DFT results

La₂Pt₃NiIn₂ (space group P3m1), (112̄0) surface, 4.6 Å slab by DFT-HSE06 => density of states within about 0.2 eV of the Fermi energy 0.407 states/eV per atom